At the r²SCAN+rVV10 level, rhombohedral Pt$_2$CsS$_3$ [R$\bar{3}$m] shows a net magnetic moment μ of 0.00 μ_B/atom. At the DFT (r2SCAN) level, tetragonal V$_2$NbO$_6$ [P4$_2$/mnm] shows a ρ of 5.10 g cm⁻³, an E$_{coh}$ of 6.40 eV/atom and a density of states at the Fermi level of 0.30 per eV per atom. According to r²SCAN+D3, monoclinic Se (selenium) [C2/m] has a net magnetic moment μ of 0.00 μ_B/atom. At the r²SCAN+rVV10 level, orthorhombic NpCuCsTe$_3$ [Cmcm] shows a ρ of 6.55 g cm⁻³, a ΔE vs. competing phases of -40 meV per atom and an E$_{coh}$ of 3.91 eV/atom.